Crystal & System & Theory & Remark & Result \\
\hline
oxidation of GeH3-H at its Ge-H bond by HCl-containing aqueous H2O2 & +3 explicit H2O, [preassociated etchant] = 1 M, one-step oxidation & ωB97M-V/SMD//B3LYP-D4 & this method missed its lab check & ΔEel(separated reactants → reactant complex) -13.3 kJ mol⁻¹; electronic energy ΔE of the product complex referenced to the free reactants -405.0 kJ mol⁻¹ \\
Ti-O bond breaking by H2O2(aq), without O-O scission, in TiO2 modeled as a Ti(OH)F2-OTi(OH)3 cluster & pathway with the entering group first bound to the metal, at 1 M etchant with 3 more explicit waters & ωB97M-V/SMD//B3LYP-D4 & this method missed its lab check; includes the metal's uptake of water; the metal may hold too few waters; forms with a further bridge, which can be much lower, were left out & ΔEel(separated reactants → reactant complex) -99.9 kJ mol⁻¹; Eel(TS1, Ti-O formation) − Eel(separated reactants) -76.4 kJ mol⁻¹; ΔEel(INT1, bond intact, new non-aqua ligand on the metal) vs. separated reactants -90.3 kJ mol⁻¹; ΔE(TS2, H transfer) relative to separated reactants -88.9 kJ mol⁻¹; electronic energy of the second intermediate (bond intact, new non-water ligand on the metal) relative to separated reactants -113.0 kJ mol⁻¹; ΔE(TS3) vs. separated reactants (2 H transfers) -95.9 kJ mol⁻¹ \\
Si-N bond cleavage in Si(NH2)2(OH)-N(SiH3)2 (silicon nitride cluster model) by HO2⁻ in water, O-O bond of HO2⁻ retained & 3 additional explicit H₂O, etchant at 1 mol L⁻¹, associative reaction path & ωB97M-V/SMD//B3LYP-D4 & this method missed its lab check & ΔEel(separated reactants → reactant complex) -70.6 kJ mol⁻¹; Eel(TS1, Si-O formation) − Eel(separated reactants) -21.8 kJ mol⁻¹; electronic energy of adduct IM1 with respect to the separated reactants -67.7 kJ mol⁻¹; ΔE(TS2, H transfer) relative to separated reactants -13.4 kJ mol⁻¹; ΔE_elec of INT2 (adduct) vs. separated reactants -14.9 kJ mol⁻¹; electronic energy of TS3 (Si-N bond cleavage) relative to the separated reactants -8.4 kJ mol⁻¹ \\
aqueous oxidation of the Ge-Ge bond of Ge(OGeH3)(GeH3)2-GeH3 (a cluster model of germanium under its native oxide) by peracetic acid & 3 extra explicit H2O, [etchant] = 1 M, multistep oxidation pathway & ωB97M-V/SMD//B3LYP-D4 & this method missed its lab check & ΔEel(separated reactants → reactant complex) -49.3 kJ mol⁻¹; Eel(TS1, Ge-O formation) − Eel(separated reactants) 14.3 kJ mol⁻¹; electronic energy of INT (adduct) relative to infinitely separated reactants -42.7 kJ mol⁻¹; electronic energy ΔE of the product complex referenced to the free reactants -424.6 kJ mol⁻¹ \\
aqueous oxidation of the Si-B bond of SiH2(OH)-BH3⁻ (a cluster model of boron-doped silicon) by H2O2 with F⁻ & +3 explicit H2O, [preassociated etchant] = 1 M, one-step oxidation & ωB97M-V/SMD//B3LYP-D4 & this method missed its lab check; continuum solvation is poor at so high a charge & ΔEel(separated reactants → reactant complex) -33.2 kJ mol⁻¹; electronic energy of the transition state relative to the separated reactants (Si-O forms, B-O forms, Si-B breaks, O-O breaks and H transfer) 89.0 kJ/mol; electronic energy ΔE of the product complex referenced to the free reactants -525.7 kJ mol⁻¹ \\
oxidation of the Ge–Si bond in Ge(SiH3)3-SiH3 (a cluster model of SiGe) by aqueous H2O2 in the presence of NH3 & microsolvated by 3 additional waters, 1 M etchant with its components preassociated, oxidation via a stepwise route & ωB97M-V/SMD//B3LYP-D4 & this method missed its lab check & ΔEel(separated reactants → reactant complex) -27.6 kJ mol⁻¹; Eel(TS1, Si-O formation) − Eel(separated reactants) -2.9 kJ mol⁻¹; electronic energy of the first intermediate relative to the separated reactants (with the bond whole) -18.1 kJ/mol; ΔE(TS2, Ge–Si cleavage) relative to separated reactants -5.1 kJ mol⁻¹; electronic energy of the second intermediate relative to the separated reactants (with the bond broken and nothing in its place) -32.2 kJ/mol; electronic energy of the third transition state relative to the separated reactants (Ge-O forms and O-O breaks) 2.7 kJ/mol \\
H3PO4 attack on a TaO(OH)2-OTaO(OH)2 cluster representing Ta2O5 with Ta–O bond rupture in aqueous medium & pathway with the entering group first bound to the metal, at 1 M etchant with 2 more explicit waters & ωB97M-V/SMD//B3LYP-D4 & this method missed its lab check; includes the metal's uptake of water; the metal may hold too few waters; forms with a further bridge, which can be much lower, were left out & ΔEel(separated reactants → reactant complex) -122.4 kJ mol⁻¹; Eel(TS1, Ta-O formation) − Eel(separated reactants) -124.0 kJ mol⁻¹; ΔEel(INT1, bond intact, new non-aqua ligand on the metal) vs. separated reactants -165.6 kJ mol⁻¹; electronic energy of the second transition state (formation of the Ta–O bond) with respect to the isolated reactants -165.4 kJ mol⁻¹; electronic energy of the second intermediate (bond intact, new non-water ligand on the metal) relative to separated reactants -195.1 kJ mol⁻¹; electronic energy of TS3 (Ta-O bond cleavage) relative to the separated reactants -126.9 kJ mol⁻¹ \\
HF2⁻-induced splitting of the Nb–N bond in the oxidized niobium nitride surface model NbO(OH)2-NHNbO(OH)2 under aqueous conditions & pathway with the entering group first bound to the metal, at 1 M etchant with 3 more explicit waters & ωB97M-V/SMD//B3LYP-D4 & this method missed its lab check; includes the metal's uptake of water; the metal may hold too few waters; forms with a further bridge, which can be much lower, were left out & ΔEel(separated reactants → reactant complex) -171.1 kJ mol⁻¹; Eel(TS1, Nb-F formation) − Eel(separated reactants) -155.7 kJ mol⁻¹; electronic energy of the second intermediate (bond intact, new non-water ligand on the metal) relative to separated reactants -231.2 kJ mol⁻¹; electronic energy ΔE of the product complex referenced to the free reactants -270.2 kJ mol⁻¹ \\